crystal & system & functional & remark & ionisation energy (face with the higher vacuum level before doping) [eV] & ionisation energy (face with the lower vacuum level before doping) [eV] & electron affinity (face with the higher vacuum level before doping) [eV] & electron affinity (face with the lower vacuum level before doping) [eV] & computed E_gap (counting any surface states) [eV] \\
\hline
a free-standing (100) film of 6 cation layers cut from polar orthorhombic (Pca21) Hf0.5Zr0.5O2 & polar axis c, Hf and Zr in alternate planes, 1×2 cell, bare, doped with 1 Ge for Hf per 51 Å² cell, dopants in the second cation layer at the face with the lower vacuum level before doping & r2SCAN+rVV10 & not checked against measurements; the k-mesh can miss a band edge & 7.59 & 7.46 & 3.63 & 3.49 & 4.0 \\